DFT results

crystal & symmetry & system & method & remark & result \\
\hline
wurtzite AlN & P6_3mc, no. 186 & cobalt interstitial defect, charge -1 & r2SCAN & - & cobalt–nitrogen distance for the 3 closest nitrogen neighbors 1.95 Å; Co–N stretching force constant for the 3 nearest N neighbors 8.8 eV/Å²; cobalt–aluminum distance for the 3 closest aluminum neighbors 2.13 Å; Co–Al stretching force constant for the 3 nearest Al neighbors 10.6 eV/Å²; Co–Al distance (4th to 6th nearest Al atoms) 2.36 Å; radial spring constant between cobalt and the 4th to 6th closest aluminum atoms 3.8 eV/Å² \\
Si-H/NH-terminated β-Si3N4(0001) at 6.0 and 6.0 nm⁻² respectively & - & etch step (*N)2(*NH)SiH + HF(g) + NH3(g) → (*N)(*NH)SiHF + *NH + NH3(g) (HF breaking the Si-N back bond (to *N), with NH3 as the proton's relay), 1.50 nm² cell & RPBE//r²SCAN+rVV10 & r2SCAN+rVV10 missed its lab check on barriers & activation energy Ea with respect to the adsorbed reactant state 1.25 eV; transition-state energy relative to the separated reactants 0.68 eV; energy barrier for the back reaction from the adsorbed product complex 0.16 eV \\
wurtzite Al0.75Sc0.25N in which Be replaces 2.08% of the cations and O replaces 2.08% of the anions & - & stress-free, one quasi-random Al35Sc12BeN47O cell, uniform polarization reversal through the layered hexagonal structure & r²SCAN+rVV10 & this method missed its lab check; real films switch at far lower fields & intrinsic coercive field from max. dE/dP along the path, forward switching 17.3 MV/cm; intrinsic Ec from the steepest slope of the path (backward) 16.8 MV/cm \\
nitrided SiO2 film on the Si(001) substrate & - & N atom (bonded to 3 Si at 1.73 to 1.77 Å; 2.8 Å from the defect's centre; 0.3 Å into the amorphous SiO2 from the interface) at a regular Si-Si bond with added S (charge 0; 0.9 Å into the Si from the interface) in a stack & HSE06 & one small model of the interface & q_IAO(N) in the ground state -1.12 e \\
interstitial O near the interface of Al2O3 on 4H-SiC(0001) & - & 5.0 Å into the 4H-SiC from interface 2, the C face, (000-1), of 4H-SiC against Al2O3, bonded to 1 C + 2 Si at charge +2, bonded to 3 Si at charge -2 & TASK & one site in one model; involves a charge that breaks a bond of the interface's own; the same calculation in HSE06 missed its lab check & thermodynamic charge-state transition energy (0/-1) measured from the valence band top of 4H-SiC 1.95 eV; thermodynamic charge-state transition energy (-1/-2) measured from the valence band top of 4H-SiC 2.70 eV \\
adsorbate-free Ir (111) facet & - & Cl atom (bonded to Ir of the surface; one of 4 alike) of intact adsorbed SnCl4, coverage 0.98 per nm² & PBEsol ΔSCF on r²SCAN+rVV10 geometries & not checked against measurements; partly dissociated, with a bond stretched by over 18%; at best metastable, as a reacted form is lower & Cl 2p3/2 binding energy shift relative to Cl bonded to Sn in gas-phase SnCl4 (work function of the adsorbate-free surface added) -2.99 eV \\
amorphous InGaZnO4 with 6.9 OH per nm² & - & surface Ga atom (bonded to 3 O, and to N of the adsorbate; 1.0 Å below the adsorbate-free surface's top heavy atom) beside the adsorbed product of the step O-H* + Ta(NtBu)(NEt2)3 → O-Ta(NtBu)(NEt2)2* + HNEt2, coverage 0.86 per nm² & r²SCAN on r²SCAN+rVV10 geometries & one small patch, and a learned potential made the glass; the surface is metastable, as it has a lower form; the product may have lower forms & ground-state partial charge on Ga from Bader analysis 1.83 e; Bader charge of Ga with the core hole (hole charge included) 2.19 e \\
gas-phase dissociation AsH(NEt2)2⁻ → AsH(NEt2)⁻ + NEt2 & - & - & ωB97M-V//ωB97X-D3(BJ) & not checked against measurements; the ion is at best metastable & energy of dissociation at 0 K 0.70 eV \\